initially bare monoclinic HfO2(-111), after adding 10.7 HCl per nm², one impact of a neutral 25 eV Ar atom, impacting along the normal, with in-plane distances of 1.65 Å from Cl (1.4 Å below the surface top) and 0.67 Å from H (4.0 Å below the surface top), at 0 K
functional: r²SCAN molecular dynamics
remark: not checked against measurements; the total energy wasn't well conserved; one trajectory, not a mean
reflected Ar kinetic energy: 1.44 eV
E_f/E_i of the scattered Ar: 5.7 %
kinetic energy of the HfCl6OH4 (stretched, or already in pieces) ejected from the front: 0.78 eV
rotational and vibrational kinetic energy of the HfCl6OH4 (stretched, or already in pieces) ejected from the front (as it comes clear): 0.79 eV

monolayer of MoS2, one impact of a neutral 50 eV Ar atom, incident at 75° from the normal, on a line that passes 1.18 Å from S at the top and 0.63 Å from S at the top, slab at 0 K
functional: r²SCAN molecular dynamics
remark: not checked against measurements; one trajectory, not a mean
reflected Ar kinetic energy: 45.22 eV
E_f/E_i of the scattered Ar: 90.4 %
Ar reflection angle (from the surface normal): 73 °
θ_scat of reflected Ar (measured from the incident direction): 32 °

Si(100)-(2×1), with one H on each dimer atom, after adding 5.1 HF per nm², one impact of a neutral 25 eV Ar atom, incident along the normal, aimed at a point 0.1 Å from the highest Si atom, on a line that passes 1.17 Å from H 1.0 Å above the top and 1.29 Å from H 0.5 Å above the top, slab at 0 K
functional: r²SCAN molecular dynamics
remark: not checked against measurements; one trajectory, not a mean
reflected Ar kinetic energy: 0.35 eV
E_f/E_i of the scattered Ar: 1.4 %
Ar reflection angle (from the surface normal): 16 °
θ_scat of reflected Ar (measured from the incident direction): 164 °

GaN(0001), with three Cl for every four top Ga atoms, one impact of a neutral 35 eV Ar atom, incident along the normal, on a line that passes 1.42 Å from Cl 1.8 Å above the top and 0.16 Å from Ga 0.1 Å below the top, slab at 0 K
functional: RPBE molecular dynamics
remark: not checked against measurements; one trajectory, not a mean
reflected Ar kinetic energy: 6.86 eV
E_f/E_i of the scattered Ar: 19.6 %